Computed values

When Sb3 Te1 Y4 (Pmmm) is calculated with r²SCAN+rVV10, the mean Bader charge (Y) is 1.72 e, the mean Bader charge (Sb) is -1.81 e and the mean Bader charge (Te) is -1.47 e.
When Co4 Ni2 V1 (P1) is calculated with r2SCAN meta-GGA, the formation energy is 0.0 eV per atom.